{"formula": "grain-boundary Ru in fcc Cu, S11 (113)[1-10] symmetric tilt boundary", "case": "segregation site: most compressed Cu, boundary area per solute atom = 0.85 nm²", "xc": "r²SCAN", "remark": "this method missed its lab check", "energy change on moving the solute from a substitutional site in bulk Cu to the segregation site [eV]": 0.07}